Relaxed structures from a DFT study of randomly placed Zr atoms on Si sites in NiSi (Pnma); 6.2 per 100 lattice sites, or 12% of the Si sites

They can include metastable forms, forms that only their symmetry keeps from distorting, and reference structures, such as a clean host or a free molecule. Many lattices were held, and may come from another functional. Learned potentials proposed many of the starting structures, and made any amorphous part.

A periodic cell (96 Ni, 84 Si and 12 Zr atoms), relaxed in PBEsol with the lattice free:
192
Lattice="-0.0003 6.7438 -10.9764 -10.6539 -6.7015 -5.4633 -10.6778 6.7249 5.4758" pbc="T T T"
Si -9.9 0.964 -15.311
Si -12.35 0.85 -14.519
Si -14.24 2.589 -13.072
Ni -10.701 0.719 -12.895
Zr -8.772 2.572 -12.892
Ni -5.659 4.242 -12.809
Ni -15.566 4.459 -12.792
Ni -10.612 4.572 -12.737
Ni -13.147 0.787 -12.163
Ni -7.965 0.303 -12.121
Ni -13.032 4.334 -12.094
Ni -8.032 4.762 -12.018
Si -11.438 2.598 -11.787
Si -6.28 2.42 -11.574
Si -11.672 -0.901 -11.52
Si -6.227 5.961 -11.392
Si -11.565 6.152 -11.448
Si -17.206 5.545 -11.323
Si -4.51 4.237 -10.784
Si -9.634 0.806 -10.678
Si -14.811 1.014 -10.621
Si -9.845 -2.357 -10.532
Si -9.681 4.34 -10.547
Zr -14.887 4.268 -10.285
Ni -19.328 5.919 -10.251
Ni -13.008 2.506 -10.178
Ni -8.021 2.576 -10.075
Ni -8.016 -0.873 -9.955
Ni -2.788 5.758 -9.954
Ni -13.259 6.222 -10.007
Ni -13.35 -0.81 -9.942
Ni -8.001 5.993 -9.853
Ni -15.951 6.43 -9.462
Ni -10.555 2.5 -9.431
Ni -5.514 2.559 -9.356
Ni -10.735 -0.677 -9.326
Ni -5.35 5.758 -9.285
Ni -10.674 6.012 -9.273
Ni -16.158 2.232 -9.2
Ni -0.355 5.569 -9.214
Ni -10.819 -3.832 -9.148
Si -12.26 4.3 -8.964
Zr -17.782 4.322 -8.942
Si -18.043 7.314 -8.933
Si -6.975 0.834 -8.789
Si -12.355 0.904 -8.756
Si -1.852 3.914 -8.743
Si -7.056 4.227 -8.68
Si -12.232 7.704 -8.602
Si -12.363 -2.317 -8.496
Si -6.947 7.518 -8.54
Si -14.2 2.56 -8.033
Si -8.884 -0.679 -7.876
Si -19.927 5.722 -7.903
Si -14.262 6.07 -7.904
Si -8.928 2.575 -7.839
Si -3.838 2.576 -7.791
Si -3.499 5.701 -7.819
Si -9.005 5.814 -7.778
Si -14.282 -0.691 -7.71
Si -8.913 9.101 -7.713
Ni -15.682 4.27 -7.487
Zr -14.38 9.228 -7.51
Ni -4.973 7.311 -7.364
Ni -10.618 0.868 -7.323
Ni -10.629 4.189 -7.296
Ni -16.246 7.331 -7.27
Ni -5.306 0.863 -7.198
Ni -10.55 -2.063 -7.146
Ni -15.934 0.96 -7.064
Ni -5.33 4.287 -7.133
Ni -10.624 7.524 -7.077
Ni -10.67 10.477 -7.116
Ni -13.173 4.271 -6.749
Ni -7.887 0.916 -6.634
Ni -13.352 1.042 -6.541
Ni -2.705 4.094 -6.497
Ni -18.776 4.352 -6.494
Ni -8.19 7.382 -6.453
Ni -8.012 -2.281 -6.417
Ni -7.882 4.22 -6.431
Ni -8.237 10.824 -6.397
Ni -13.069 11.098 -6.411
Ni -13.283 -2.269 -6.348
Ni -13.088 7.267 -6.31
Zr -6.335 9.175 -6.27
Zr -11.351 -4.309 -6.199
Si -6.295 -0.773 -5.96
Si -11.627 2.571 -6.027
Si -17.09 2.725 -6.021
Si -11.721 -0.598 -5.898
Si -16.921 5.653 -5.947
Si -6.334 6.05 -5.892
Si -6.223 2.538 -5.819
Si -11.534 5.694 -5.79
Si -11.796 9.124 -5.739
Si -14.938 4.257 -5.351
Si -9.773 0.875 -5.239
Si -15.103 7.429 -5.172
Si -9.638 4.154 -5.007
Si -14.988 -2.455 -4.865
Si -9.756 -2.239 -4.851
Si -4.433 0.778 -4.931
Si -15.065 1.087 -4.907
Si -4.431 4.344 -4.896
Si -9.97 7.48 -4.868
Si -9.864 10.676 -4.945
Ni -13.819 9.308 -4.706
Ni -8.165 2.267 -4.578
Ni -8.311 -4.077 -4.459
Ni -8.05 -0.502 -4.512
Ni -13.334 2.736 -4.502
Ni -18.962 2.757 -4.522
Ni -13.419 -4.102 -4.408
Ni -13.412 -0.572 -4.414
Ni -13.332 5.416 -4.365
Ni -8.2 6.148 -4.411
Ni -8.209 8.896 -4.37
Ni -2.715 2.853 -4.335
Ni -10.673 2.464 -3.853
Ni -15.971 2.988 -3.923
Ni -5.539 -0.868 -3.755
Ni -10.817 -0.486 -3.752
Ni -15.934 5.751 -3.793
Ni -5.25 6.227 -3.778
Ni -15.879 -0.748 -3.689
Ni -10.834 -3.919 -3.579
Ni -5.054 2.494 -3.621
Ni -10.685 5.673 -3.581
Ni -10.644 9.194 -3.568
Zr -1.805 0.691 -3.457
Zr -6.984 4.212 -3.51
Si -7.316 -2.326 -3.355
Zr -12.568 7.556 -3.358
Si -12.36 -2.304 -3.346
Si -6.842 0.998 -3.179
Si -12.441 1.118 -3.163
Si -17.772 4.241 -3.173
Zr -17.54 1.116 -3.121
Si -7.082 7.482 -2.976
Si -12.284 4.039 -2.886
Si -9.023 -0.56 -2.392
Si -8.729 2.329 -2.324
Si -19.661 2.89 -2.266
Si -3.774 -1.046 -2.192
Si -14.04 -0.652 -2.196
Si -14.835 2.247 -2.174
Si -8.923 5.889 -2.104
Si -8.851 9.227 -2.119
Si -3.444 2.585 -1.986
Si -14.297 5.706 -2.03
Ni -10.16 3.927 -1.864
Ni -10.598 1.058 -1.728
Ni -10.795 10.696 -1.666
Ni -5.197 0.863 -1.629
Ni -16.129 4.145 -1.634
Ni -5.156 4.287 -1.616
Ni -10.421 7.656 -1.602
Ni -15.802 0.35 -1.135
Ni -13.213 1.141 -0.98
Ni -13.655 3.786 -0.955
Ni -7.717 4.151 -1.039
Ni -2.767 0.665 -0.936
Ni -7.816 0.773 -0.947
Ni -18.989 1.045 -0.866
Ni -13.498 7.67 -0.932
Ni -7.901 7.543 -0.76
Zr -11.71 5.618 -0.616
Si -17.166 2.374 -0.454
Si -11.518 2.703 -0.471
Si -6.188 2.54 -0.427
Si -6.208 5.929 -0.367
Si -11.741 9.074 -0.345
Si -9.48 4.097 0.358
Si -9.617 0.924 0.454
Si -4.392 0.825 0.612
Si -15.392 3.907 0.626
Si -9.748 7.412 0.612
Si -14.811 1.357 0.699
Ni -13.866 5.509 0.958
Ni -7.901 2.501 1.103
Ni -7.893 5.669 1.127
Ni -13.08 2.679 1.153
Ni -10.558 2.593 1.693
Ni -16.604 2.369 1.847
Ni -10.409 5.494 1.828
Ni -5.345 2.525 1.855
Si -12.319 4.432 2.343
Si -6.899 4.202 2.506
Ni -9.968 7.642 2.849
Si -8.693 5.838 3.302
Zr -11.121 6.107 4.649

A periodic cell (96 Ni, 84 Si and 12 Zr atoms), relaxed in PBEsol with the lattice free:
192
Lattice="-0.0357 0.0234 -10.8765 -10.7825 -10.0848 -0.0101 -10.7515 10.0531 -0.0522" pbc="T T T"
Si -15.246 -2.439 -10.627
Si -9.844 -2.379 -10.593
Si -4.059 0.986 -10.611
Si -15.148 4.122 -10.631
Si -4.425 4.111 -10.486
Si -9.891 7.608 -10.503
Si -9.792 -5.894 -10.411
Si -20.538 0.825 -10.357
Si -15.272 0.776 -10.421
Si -4.383 -2.36 -10.285
Si -9.909 4.237 -10.347
Zr -10.004 0.575 -10.186
Ni -13.553 -4.311 -10.101
Ni -8.174 -4.255 -10.033
Ni -13.571 2.416 -9.953
Ni -13.572 5.896 -10.023
Ni -8.225 6.164 -10.014
Ni -8.544 2.487 -9.914
Ni -18.919 -0.934 -9.808
Ni -13.683 -0.889 -9.843
Ni -2.575 -0.586 -9.808
Ni -7.707 -0.064 -9.846
Ni -18.862 2.461 -9.833
Ni -13.333 -7.515 -9.689
Ni -10.773 -4.067 -9.367
Ni -16.144 -4.04 -9.369
Ni -16.168 2.574 -9.295
Ni -10.965 5.927 -9.27
Ni -5.372 -4.322 -9.199
Ni -5.168 -0.375 -9.21
Ni -11.095 2.626 -9.169
Ni -10.768 9.209 -9.19
Ni -10.829 -7.498 -9.053
Ni -11.18 -1.232 -9.142
Ni -16.265 -0.949 -9.104
Ni -4.976 2.413 -9.084
Zr -7.008 4.196 -8.953
Zr -7.037 -2.228 -8.92
Si -12.659 4.242 -8.752
Si -12.542 7.595 -8.752
Si -12.663 -2.741 -8.68
Si -12.624 0.751 -8.728
Si -7.08 -5.833 -8.618
Si -12.378 -5.727 -8.555
Si -17.839 0.825 -8.588
Si -17.89 -2.653 -8.515
Si -1.633 0.936 -8.405
Si -6.879 1.351 -8.439
Si -14.419 -4.275 -7.963
Si -8.812 -4.033 -7.759
Si -9.139 -0.637 -7.849
Si -14.295 2.517 -7.813
Si -9.187 5.726 -7.845
Si -14.404 5.78 -7.779
Si -9.09 -7.507 -7.703
Si -3.463 -0.621 -7.659
Si -19.841 -0.979 -7.608
Si -14.52 -0.991 -7.556
Ni -4.843 -2.358 -7.532
Ni -10.411 -5.509 -7.353
Si -3.557 2.608 -7.384
Ni -10.942 0.66 -7.325
Ni -15.914 1.039 -7.337
Zr -9.163 2.484 -7.327
Ni -15.957 -2.838 -7.199
Ni -10.772 -2.729 -7.172
Ni -16.031 3.897 -7.186
Ni -10.985 4.325 -7.241
Ni -10.827 7.448 -7.193
Ni -10.632 -9.387 -7.148
Ni -5.183 0.848 -6.98
Ni -5.324 4.51 -6.976
Ni -13.4 0.8 -6.564
Ni -13.314 7.535 -6.555
Ni -13.356 -2.749 -6.485
Ni -8.246 -2.231 -6.527
Ni -19.005 0.938 -6.473
Ni -13.501 4.178 -6.472
Ni -8.015 -5.971 -6.437
Ni -13.645 -5.589 -6.406
Ni -7.89 4.488 -6.404
Ni -8.334 7.301 -6.432
Zr -6.316 -4.029 -6.279
Zr -17.258 -0.875 -6.306
Ni -7.664 0.597 -6.327
Zr -11.696 -7.306 -6.16
Ni -2.649 0.849 -6.193
Si -6.207 -1.131 -6.062
Si -11.765 -0.998 -6.06
Si -11.785 2.486 -6.101
Si -6.398 2.65 -6.015
Si -11.702 -4.336 -5.902
Si -0.983 -0.857 -5.901
Si -17.173 2.375 -5.939
Si -11.835 5.847 -5.881
Si -17.265 -3.987 -5.708
Si -9.731 0.692 -5.194
Si -15.181 0.772 -5.144
Si -9.848 4.183 -5.098
Si -9.889 -2.563 -4.989
Si -4.268 -2.577 -5.011
Si -9.976 -9.235 -4.926
Si -9.677 -5.748 -4.926
Si -15.249 4.127 -4.917
Si -9.975 7.492 -4.938
Si -4.473 0.857 -4.801
Si -15.355 -5.592 -4.73
Zr -15.18 -2.665 -4.605
Ni -13.438 -0.741 -4.607
Ni -8.203 2.444 -4.559
Ni -8.182 -7.601 -4.45
Ni -19.154 -0.792 -4.527
Ni -13.512 2.446 -4.537
Ni -3.037 2.742 -4.451
Ni -13.315 -4.472 -4.354
Ni -8.181 -4.057 -4.403
Ni -8.069 -0.927 -4.424
Ni -2.73 -0.876 -4.426
Ni -13.519 5.764 -4.401
Ni -8.355 5.851 -4.326
Ni -10.872 -0.826 -3.897
Ni -10.786 2.407 -3.852
Ni -10.702 -7.458 -3.76
Ni -5.525 -4.145 -3.753
Ni -5.395 -1.006 -3.835
Ni -16.401 -0.571 -3.801
Ni -16.24 2.335 -3.79
Ni -10.915 9.196 -3.752
Ni -10.869 -4.245 -3.693
Ni -5.574 2.577 -3.709
Ni -10.885 5.773 -3.726
Si -1.672 1.043 -3.5
Ni -16.811 -4.3 -3.431
Si -12.63 -2.537 -3.421
Si -17.989 -2.344 -3.369
Si -7.18 -5.869 -3.33
Si -12.518 0.84 -3.274
Si -18.022 0.827 -3.198
Si -7.057 0.786 -3.215
Si -12.464 4.04 -3.227
Si -12.489 7.495 -3.214
Si -12.409 -6.076 -3.101
Si -7.107 -2.467 -3.08
Si -7.428 4.008 -3.134
Si -14.516 -0.772 -2.48
Si -9.191 -1.084 -2.364
Si -9.007 -7.613 -2.284
Si -3.55 -1.023 -2.312
Si -19.919 -0.812 -2.318
Si -14.483 2.535 -2.333
Si -9.135 2.366 -2.151
Si -3.775 2.646 -2.208
Si -9.132 5.874 -2.193
Zr -14.508 -4.448 -2.019
Ni -4.959 0.694 -2.03
Ni -11.042 -2.374 -1.874
Ni -16.23 -2.32 -1.871
Zr -14.446 5.826 -1.91
Ni -10.729 -9.167 -1.787
Zr -9.059 -4.067 -1.845
Ni -10.824 0.637 -1.805
Ni -16.303 4.027 -1.843
Ni -10.71 7.559 -1.759
Ni -10.662 -6.118 -1.664
Ni -5.376 -2.337 -1.652
Ni -16.161 0.779 -1.712
Ni -10.703 4.116 -1.727
Ni -5.678 4.093 -1.678
Ni -2.451 0.846 -1.26
Ni -13.492 -2.335 -1.153
Ni -8.236 0.539 -1.228
Ni -18.858 -2.427 -1.14
Ni -13.51 0.811 -1.112
Ni -7.978 -6.133 -0.989
Ni -18.824 0.792 -1.007
Ni -13.162 3.911 -0.995
Ni -13.142 -6.203 -0.894
Ni -8.176 4.203 -0.934
Ni -13.196 7.765 -0.868
Si -11.725 -4.225 -0.693
Ni -7.795 -2.097 -0.744
Si -11.739 5.842 -0.577
Si -6.425 5.945 -0.635
Si -6.322 -4.167 -0.542
Si -11.945 -0.875 -0.474
Si -0.816 -0.712 -0.458
Si -6.116 -0.588 -0.481
Si -11.655 2.343 -0.53
Si -17.1 2.396 -0.47
Si -17.188 -0.839 -0.427
Zr -6.413 2.128 -0.425
Si -11.607 -7.727 -0.318

A periodic cell (96 Ni, 84 Si and 12 Zr atoms), relaxed in PBEsol with the lattice free:
192
Lattice="5.3256 0.0297 -10.9576 10.6039 6.684 5.4412 5.3636 -13.5066 0.0531" pbc="T T T"
Si 6.582 -2.542 -10.479
Zr 5.818 0.33 -10.263
Ni 8.028 -4.345 -9.958
Ni 8 -7.448 -9.885
Ni 8.064 -0.958 -9.939
Ni 10.523 -10.797 -9.184
Ni 10.596 -7.614 -9.165
Ni 10.652 -4.193 -9.157
Si 8.647 0.897 -8.831
Si 8.912 -9.184 -8.68
Si 8.961 -2.65 -8.664
Si 14.142 -9.238 -8.63
Si 9.054 -5.876 -8.601
Si 12.288 -10.935 -7.771
Si 7.056 -4.241 -7.836
Si 12.297 -7.612 -7.702
Si 7.091 -7.548 -7.719
Si 12.074 -0.649 -7.701
Si 12.364 -4.211 -7.546
Zr 6.999 -0.904 -7.465
Zr 12.232 2.42 -7.364
Ni 10.642 -12.474 -7.222
Ni 10.64 -9.232 -7.158
Ni 5.379 -2.789 -7.173
Ni 10.276 0.714 -7.236
Ni 15.923 -9.06 -7.145
Ni 15.828 -6.318 -7.123
Ni 10.73 -5.899 -7.086
Ni 10.618 -2.52 -7.089
Ni 13.129 4.716 -6.654
Ni 8.126 -9.174 -6.478
Ni 13.274 -9.249 -6.481
Ni 8.087 -5.825 -6.454
Ni 13.066 -2.323 -6.466
Ni 8.131 -2.857 -6.395
Ni 7.997 1.129 -6.37
Ni 13.231 -6.073 -6.34
Ni 13.597 0.496 -6.331
Si 15.031 2.434 -6.291
Zr 14.955 -4.123 -6.177
Si 4.425 -0.821 -6.119
Si 15.077 -1.205 -5.977
Si 9.679 2.644 -5.968
Si 9.655 -10.905 -5.916
Si 9.735 -7.541 -5.865
Ni 19.225 -6.235 -5.928
Si 9.768 -4.286 -5.778
Si 9.54 -0.903 -5.808
Si 14.881 -7.67 -5.68
Ni 15.038 4.537 -5.309
Si 17.08 -2.539 -5.149
Si 11.649 0.788 -5.133
Si 11.599 4.293 -5.064
Si 6.458 -9.182 -5.03
Si 11.478 -9.194 -5.03
Si 16.951 -6.021 -5.001
Si 6.266 -2.679 -5.018
Si 16.912 0.757 -5.01
Si 6.2 0.939 -5.05
Si 6.382 -5.965 -4.937
Si 11.513 -2.558 -4.901
Si 11.597 -5.936 -4.814
Ni 7.63 -0.979 -4.614
Ni 13.384 2.521 -4.642
Ni 13.111 -10.608 -4.456
Ni 18.571 -4.222 -4.501
Ni 2.77 -0.757 -4.527
Ni 8.012 -10.885 -4.384
Ni 8.037 -7.496 -4.395
Ni 13.118 -4.22 -4.367
Ni 13.357 -1.004 -4.401
Ni 8.018 -4.262 -4.259
Ni 13.243 -7.758 -4.21
Ni 18.492 -7.687 -4.188
Ni 5.226 -0.817 -3.854
Ni 10.884 2.539 -3.88
Ni 15.951 2.522 -3.9
Ni 16.014 -4.158 -3.794
Ni 15.98 -1.035 -3.777
Ni 10.79 -0.784 -3.791
Ni 10.509 -10.893 -3.749
Ni 5.333 -7.706 -3.736
Ni 5.467 -4.3 -3.655
Ni 15.926 -7.66 -3.555
Ni 10.673 -7.636 -3.639
Ni 10.537 -4.188 -3.566
Zr 8.946 0.913 -3.591
Si 14.403 0.765 -3.382
Si 3.754 -2.571 -3.35
Si 19.485 -5.922 -3.174
Si 14.332 -5.843 -3.169
Si 8.938 -2.351 -3.156
Si 3.596 0.905 -3.243
Si 14.316 4.17 -3.208
Si 8.974 -9.195 -3.127
Si 14.29 -2.64 -3.129
Si 14.414 -9.48 -2.988
Si 9.036 -5.941 -3.002
Si 12.619 2.359 -2.411
Si 6.859 2.52 -2.402
Si 7.038 -7.614 -2.273
Si 17.781 -4.189 -2.295
Si 6.933 -0.76 -2.346
Si 12.48 -0.752 -2.326
Si 12.297 -4.08 -2.167
Si 1.934 -0.915 -2.23
Si 7.201 -10.872 -2.149
Si 7.124 -4.209 -2.053
Si 12.493 -7.782 -2.022
Si 17.706 -7.747 -2.011
Ni 16.084 0.756 -1.79
Ni 5.249 0.885 -1.758
Ni 10.977 3.805 -1.787
Ni 5.425 -9.245 -1.657
Ni 10.908 -6.17 -1.667
Ni 16.046 -5.532 -1.651
Ni 16.087 -2.661 -1.7
Ni 5.393 -2.525 -1.72
Ni 10.686 -2.068 -1.69
Ni 10.834 0.909 -1.705
Ni 10.67 -9.262 -1.584
Ni 5.48 -5.934 -1.647
Ni 2.891 -2.705 -1.098
Ni 13.532 0.757 -1.059
Ni 7.859 0.956 -1.129
Ni 13.559 4.008 -1.054
Ni 2.843 -5.894 -0.982
Ni 18.621 -5.892 -0.987
Ni 13.316 -5.716 -0.967
Ni 13.292 -2.386 -1.013
Ni 2.682 0.813 -0.986
Ni 13.203 -9.693 -0.852
Ni 8.071 -9.155 -0.938
Ni 7.949 -6.059 -0.921
Ni 7.945 -2.313 -0.95
Zr 15.053 -7.699 -0.776
Zr 9.749 -4.174 -0.686
Si 4.347 -0.881 -0.547
Si 15.111 -0.929 -0.511
Si 9.56 -10.932 -0.427
Si 4.475 -7.537 -0.394
Si 9.676 -7.532 -0.375
Si 4.502 -4.249 -0.433
Si 15.194 2.303 -0.42
Si 14.9 -4.071 -0.29
Si 9.524 -0.608 -0.329
Si 9.617 2.455 -0.347
Si 5.915 0.925 0.421
Si 11.797 0.954 0.43
Si 6.295 -9.25 0.508
Ni 12.625 -7.685 0.452
Si 6.266 -2.527 0.526
Si 6.22 -5.965 0.559
Si 16.931 -5.819 0.564
Si 11.371 -2.275 0.63
Si 11.503 -9.605 0.673
Si 11.544 -5.793 0.684
Zr 11.746 3.901 0.732
Ni 12.844 -3.906 0.854
Ni 7.515 -0.542 0.891
Ni 7.806 -10.899 1.011
Ni 13.371 -0.904 1.001
Ni 13.592 2.257 1.019
Ni 7.896 -7.537 1.114
Ni 7.784 -4.368 1.062
Ni 7.73 2.081 1.08
Ni 10.402 -7.698 1.717
Zr 14.288 -5.908 1.737
Ni 16.144 -3.99 1.742
Ni 5.115 -0.881 1.683
Ni 10.758 -0.486 1.72
Ni 16.258 -7.544 1.811
Ni 4.947 2.477 1.824
Zr 8.814 4.242 1.834
Ni 10.469 -4.241 1.899
Ni 10.347 2.089 1.946
Zr 8.83 -2.311 2.129
Si 14.25 -2.742 2.258
Si 14.451 0.683 2.299
Si 8.886 -5.864 2.371
Si 8.805 0.572 2.417
Si 12.32 -7.372 2.907
Si 12.583 -0.782 3.134
Si 12.411 2.261 3.055
Ni 11.091 -2.349 3.504
Ni 11.035 3.983 3.538
Zr 12.454 -4.586 3.625
Ni 16.158 -5.657 3.715
Si 9.79 5.848 3.787
Ni 10.763 0.548 3.871
Ni 13.549 -2.405 4.463
Si 15.041 -4.204 5.033
